Simulation summary

Li5PS [P4/mmm] was studied in PBEsol+D3 (remark: doubtful), where its hole effective mass (harmonic mean over directions) equals 0.439 mₑ.